Computed values

tetragonal La2ZnAl7 in P4mm by r²SCAN => formation energy per atom -0.4 eV atom⁻¹